Relaxed structures from a DFT study of the etch step *Ga + *AsH2 + HBr(g) → *Ga-Br + AsH3(g) (HBr turning AsH2 into AsH3; once the site has reacted with 2 HBr) on bare GaAs(110)

They can include metastable forms, forms that only their symmetry keeps from distorting, and reference structures, such as a clean host or a free molecule. Many lattices were held, and may come from another functional. Learned potentials proposed many of the starting structures, and made any amorphous part.

A slab (30 As, 3 Br, 30 Ga and 3 H atoms), relaxed in r2SCAN+rVV10 with the first 24 atoms held:
66
Lattice="11.9803 0 0 0 11.2952 0 0 0 25" pbc="T T F"
As 1.997 1.584 6
As 5.99 1.583 6.001
As 9.984 1.584 6
As 1.997 7.231 6
As 5.99 7.231 6
As 9.984 7.231 6
Ga 0 0.397 6.671
Ga 3.993 0.396 6.671
Ga 7.987 0.396 6.671
Ga 0 6.044 6.671
Ga 3.993 6.044 6.671
Ga 7.987 6.044 6.671
Ga 1.996 2.787 8.159
Ga 5.99 2.787 8.159
Ga 9.984 2.787 8.159
As 0 4.211 8.239
As 3.993 4.21 8.239
As 7.987 4.21 8.239
Ga 1.997 8.434 8.158
Ga 5.99 8.434 8.159
Ga 9.984 8.434 8.158
As 0 9.858 8.238
As 3.993 9.858 8.238
As 7.987 9.858 8.238
As 1.988 1.43 10.223
As 5.992 1.395 10.204
As 9.989 1.426 10.225
Ga 0.002 5.638 10.239
Ga 7.994 5.649 10.25
Ga 3.991 5.655 10.237
As 1.991 7.086 10.237
As 5.993 7.088 10.244
As 9.994 7.079 10.222
Ga 0.001 11.282 10.248
Ga 3.966 11.289 10.245
Ga 8.013 11.282 10.255
Ga 6.002 2.928 12.092
As 3.956 4.216 12.249
As 11.965 4.187 12.217
As 3.999 9.877 12.225
As 7.988 9.872 12.238
Ga 9.984 2.725 12.315
Ga 1.976 2.753 12.301
As 8.033 4.229 12.28
Ga 2.006 8.439 12.313
Ga 5.993 8.435 12.331
Ga 9.983 8.437 12.28
As 0.006 9.88 12.264
Ga 0.009 6.033 13.765
Ga 3.982 6.071 13.81
Ga 0.005 0.425 13.86
Ga 7.987 6.07 13.889
Br 6.005 1.437 14.158
Ga 3.663 11.282 14.17
Ga 8.374 11.111 14.299
As 10.022 7.255 14.44
As 9.989 1.61 14.499
As 1.975 1.664 14.497
As 1.977 7.236 14.476
As 5.967 7.25 14.483
Br 4.147 10.157 16.142
As 8.017 9.817 16.353
H 9.329 10.352 16.914
H 7.903 7.409 17.045
H 7.212 10.918 17.022
Br 7.973 5.992 17.372

A slab (30 As, 3 Br, 30 Ga and 3 H atoms), relaxed in r2SCAN+rVV10 with the first 24 atoms held:
66
Lattice="11.9803 0 0 0 11.2952 0 0 0 25" pbc="T T F"
As 1.997 1.584 6
As 5.99 1.583 6.001
As 9.984 1.584 6
As 1.997 7.231 6
As 5.99 7.231 6
As 9.984 7.231 6
Ga 0 0.397 6.671
Ga 3.993 0.396 6.671
Ga 7.987 0.396 6.671
Ga 0 6.044 6.671
Ga 3.993 6.044 6.671
Ga 7.987 6.044 6.671
Ga 1.996 2.787 8.159
Ga 5.99 2.787 8.159
Ga 9.984 2.787 8.159
As 0 4.211 8.239
As 3.993 4.21 8.239
As 7.987 4.21 8.239
Ga 1.997 8.434 8.158
Ga 5.99 8.434 8.159
Ga 9.984 8.434 8.158
As 0 9.858 8.238
As 3.993 9.858 8.238
As 7.987 9.858 8.238
As 1.984 1.438 10.231
As 5.986 1.394 10.201
As 9.994 1.435 10.237
Ga 0 5.636 10.246
Ga 3.992 5.648 10.245
Ga 8 5.651 10.246
As 1.992 7.076 10.232
As 5.994 7.084 10.243
As 9.994 7.081 10.223
Ga 0 11.283 10.243
Ga 3.959 11.29 10.248
Ga 8.013 11.294 10.234
Ga 6.043 2.978 12.042
As 7.974 9.821 12.186
As 11.975 9.849 12.236
As 4 9.855 12.216
Ga 1.98 2.773 12.305
Ga 9.978 2.79 12.302
As 3.969 4.223 12.272
As 11.976 4.225 12.255
As 8.045 4.286 12.267
Ga 2.003 8.423 12.307
Ga 9.98 8.388 12.32
Ga 5.974 8.38 12.366
Ga 0.007 0.394 13.803
Ga 11.957 6.078 13.829
Ga 3.992 6.08 13.853
Ga 8.31 0.066 13.987
Br 6.054 1.434 14.125
Ga 7.979 5.795 14.223
Ga 3.617 11.24 14.155
As 1.961 1.642 14.492
As 10.034 1.642 14.499
As 5.999 7.212 14.49
As 9.958 7.249 14.472
As 1.98 7.255 14.484
Br 7.934 4.348 16.103
Br 4.217 10.231 16.173
As 7.92 10.226 16.254
H 7.17 8.94 16.436
H 9.225 9.923 16.93
H 7.291 11.114 17.287

A slab (30 As, 3 Br, 30 Ga and 3 H atoms), relaxed in r2SCAN+rVV10 with the first 24 atoms held:
66
Lattice="11.9803 0 0 0 11.2952 0 0 0 25" pbc="T T F"
As 1.997 1.584 6
As 5.99 1.583 6.001
As 9.984 1.584 6
As 1.997 7.231 6
As 5.99 7.231 6
As 9.984 7.231 6
Ga 0 0.397 6.671
Ga 3.993 0.396 6.671
Ga 7.987 0.396 6.671
Ga 0 6.044 6.671
Ga 3.993 6.044 6.671
Ga 7.987 6.044 6.671
Ga 1.996 2.787 8.159
Ga 5.99 2.787 8.159
Ga 9.984 2.787 8.159
As 0 4.211 8.239
As 3.993 4.21 8.239
As 7.987 4.21 8.239
Ga 1.997 8.434 8.158
Ga 5.99 8.434 8.159
Ga 9.984 8.434 8.158
As 0 9.858 8.238
As 3.993 9.858 8.238
As 7.987 9.858 8.238
As 1.981 1.42 10.216
As 5.993 1.374 10.196
As 9.99 1.417 10.222
Ga 3.99 5.673 10.224
Ga 7.989 5.657 10.237
Ga 11.973 5.65 10.231
As 1.985 7.093 10.237
As 9.987 7.093 10.236
Ga 3.962 11.279 10.248
As 5.992 7.101 10.254
Ga 8.019 11.266 10.265
Ga 11.976 11.264 10.264
Ga 5.983 2.932 12.05
As 3.946 4.218 12.21
As 8.028 4.204 12.241
As 11.947 4.201 12.2
As 3.993 9.86 12.234
Ga 9.992 2.707 12.314
Ga 1.957 2.776 12.262
Ga 1.975 8.437 12.321
Ga 9.987 8.446 12.314
As 0.001 9.903 12.299
As 7.994 9.888 12.274
Ga 6.011 8.438 12.36
Ga 3.984 6.041 13.793
Ga 11.962 6.021 13.781
Ga 7.968 6.051 13.807
Ga 3.636 0.081 14.083
Ga 0.013 0.345 14.051
Br 5.952 1.441 14.161
Ga 8.359 11.158 14.336
As 9.987 1.642 14.499
As 1.97 1.745 14.454
As 1.978 7.195 14.466
As 5.971 7.209 14.505
As 9.975 7.221 14.471
Br 3.85 10.164 16.15
Br 0.275 10.143 16.293
H 1.792 10.139 16.254
As 7.798 10.004 16.414
H 9.215 10.323 16.89
H 7.303 0.039 16.978

A slab (30 As, 3 Br, 30 Ga and 3 H atoms), relaxed in r2SCAN+rVV10 with the first 24 atoms held:
66
Lattice="11.9803 0 0 0 11.2952 0 0 0 25" pbc="T T F"
As 1.997 1.584 6
As 5.99 1.583 6.001
As 9.984 1.584 6
As 1.997 7.231 6
As 5.99 7.231 6
As 9.984 7.231 6
Ga 0 0.397 6.671
Ga 3.993 0.396 6.671
Ga 7.987 0.396 6.671
Ga 0 6.044 6.671
Ga 3.993 6.044 6.671
Ga 7.987 6.044 6.671
Ga 1.996 2.787 8.159
Ga 5.99 2.787 8.159
Ga 9.984 2.787 8.159
As 0 4.211 8.239
As 3.993 4.21 8.239
As 7.987 4.21 8.239
Ga 1.997 8.434 8.158
Ga 5.99 8.434 8.159
Ga 9.984 8.434 8.158
As 0 9.858 8.238
As 3.993 9.858 8.238
As 7.987 9.858 8.238
As 1.982 1.413 10.213
As 5.994 1.371 10.194
As 9.99 1.41 10.22
Ga 3.99 5.68 10.22
Ga 7.991 5.66 10.235
Ga 11.973 5.652 10.23
As 1.984 7.096 10.236
As 9.987 7.098 10.239
Ga 3.963 11.275 10.248
As 5.995 7.105 10.255
Ga 8.019 11.259 10.274
Ga 11.975 11.259 10.265
Ga 5.981 2.932 12.044
As 3.946 4.219 12.198
As 8.03 4.197 12.23
As 11.953 4.192 12.187
As 3.995 9.859 12.236
Ga 9.995 2.707 12.306
Ga 1.963 2.77 12.254
Ga 1.978 8.435 12.323
Ga 9.99 8.444 12.324
As 0.003 9.901 12.303
As 7.996 9.888 12.298
Ga 6.013 8.435 12.366
Ga 3.981 6.027 13.794
Ga 7.984 6.032 13.802
Ga 11.968 6.006 13.768
Ga 0.019 0.35 14.044
Ga 3.638 0.086 14.081
Br 5.934 1.474 14.149
Ga 8.362 11.182 14.348
As 1.974 1.749 14.45
As 10 1.656 14.494
As 1.979 7.185 14.465
As 5.979 7.183 14.497
As 9.989 7.203 14.472
H 7.608 8.936 16.111
Br 3.854 10.168 16.145
H 1.799 10.142 16.246
Br 0.282 10.147 16.287
As 7.748 10.381 16.554
H 9.237 10.206 16.836

A slab (30 As, 3 Br, 30 Ga and 3 H atoms), relaxed in r2SCAN+rVV10 with the first 24 atoms held:
66
Lattice="11.9803 0 0 0 11.2952 0 0 0 25" pbc="T T F"
As 1.997 1.584 6
As 5.99 1.583 6.001
As 9.984 1.584 6
As 1.997 7.231 6
As 5.99 7.231 6
As 9.984 7.231 6
Ga 0 0.397 6.671
Ga 3.993 0.396 6.671
Ga 7.987 0.396 6.671
Ga 0 6.044 6.671
Ga 3.993 6.044 6.671
Ga 7.987 6.044 6.671
Ga 1.996 2.787 8.159
Ga 5.99 2.787 8.159
Ga 9.984 2.787 8.159
As 0 4.211 8.239
As 3.993 4.21 8.239
As 7.987 4.21 8.239
Ga 1.997 8.434 8.158
Ga 5.99 8.434 8.159
Ga 9.984 8.434 8.158
As 0 9.858 8.238
As 3.993 9.858 8.238
As 7.987 9.858 8.238
As 1.983 1.422 10.222
As 5.99 1.378 10.195
As 9.992 1.418 10.222
Ga 11.977 5.646 10.237
Ga 3.988 5.665 10.229
Ga 7.992 5.662 10.231
As 1.986 7.091 10.237
As 9.991 7.093 10.236
As 5.99 7.098 10.252
Ga 3.961 11.278 10.253
Ga 8.016 11.272 10.259
Ga 11.978 11.267 10.261
Ga 5.99 2.935 12.049
As 3.948 4.216 12.223
As 8.034 4.207 12.224
As 11.963 4.198 12.212
As 3.992 9.866 12.242
Ga 9.997 2.72 12.307
Ga 1.967 2.755 12.289
Ga 1.983 8.439 12.317
Ga 9.98 8.446 12.312
As 7.986 9.885 12.262
As 11.977 9.895 12.291
Ga 5.999 8.437 12.355
Ga 3.985 6.047 13.803
Ga 7.968 6.039 13.799
Ga 11.974 6.027 13.787
Ga 11.979 0.361 14.01
Br 5.992 1.468 14.146
Ga 3.633 0.006 14.163
Ga 8.308 11.211 14.288
As 1.974 1.702 14.48
As 9.978 1.652 14.489
As 1.983 7.215 14.474
As 5.983 7.208 14.503
As 9.972 7.212 14.464
Br 4.11 10.186 16.158
Br 0.136 10.117 16.317
As 7.757 10.024 16.372
H 10.653 10.121 16.489
H 9.265 10.087 16.737
H 7.555 0.082 17.052

A slab (30 As, 3 Br, 30 Ga and 3 H atoms), relaxed in r2SCAN+rVV10 with the first 24 atoms held:
66
Lattice="11.9803 0 0 0 11.2952 0 0 0 25" pbc="T T F"
As 1.997 1.584 6
As 5.99 1.583 6.001
As 9.984 1.584 6
As 1.997 7.231 6
As 5.99 7.231 6
As 9.984 7.231 6
Ga 0 0.397 6.671
Ga 3.993 0.396 6.671
Ga 7.987 0.396 6.671
Ga 0 6.044 6.671
Ga 3.993 6.044 6.671
Ga 7.987 6.044 6.671
Ga 1.996 2.787 8.159
Ga 5.99 2.787 8.159
Ga 9.984 2.787 8.159
As 0 4.211 8.239
As 3.993 4.21 8.239
As 7.987 4.21 8.239
Ga 1.997 8.434 8.158
Ga 5.99 8.434 8.159
Ga 9.984 8.434 8.158
As 0 9.858 8.238
As 3.993 9.858 8.238
As 7.987 9.858 8.238
As 1.986 1.429 10.225
As 5.992 1.39 10.202
As 9.987 1.422 10.223
Ga 11.978 5.641 10.239
Ga 3.988 5.659 10.233
Ga 7.989 5.653 10.242
As 1.987 7.087 10.236
As 5.989 7.091 10.245
As 9.989 7.084 10.226
Ga 0 11.277 10.25
Ga 3.964 11.285 10.248
Ga 8.013 11.273 10.261
Ga 5.998 2.93 12.081
As 3.952 4.217 12.241
As 11.962 4.195 12.219
As 3.995 9.872 12.228
As 7.983 9.876 12.249
Ga 9.984 2.728 12.309
Ga 1.97 2.759 12.298
As 8.03 4.226 12.266
Ga 1.998 8.437 12.312
Ga 5.992 8.432 12.34
Ga 9.974 8.437 12.293
As 11.979 9.879 12.267
Ga 11.977 0.439 13.844
Ga 11.978 6.033 13.782
Ga 3.979 6.062 13.811
Ga 7.977 6.053 13.879
Br 5.999 1.448 14.155
Ga 3.653 11.28 14.171
Ga 8.348 11.148 14.299
As 10.002 7.248 14.45
As 9.986 1.625 14.497
As 1.97 1.666 14.494
As 1.976 7.234 14.475
As 5.965 7.238 14.488
Br 4.165 10.169 16.145
As 7.985 9.866 16.356
H 9.339 10.343 16.867
H 7.255 11.006 17.043
H 7.88 7.457 17.066
Br 7.982 6.053 17.427
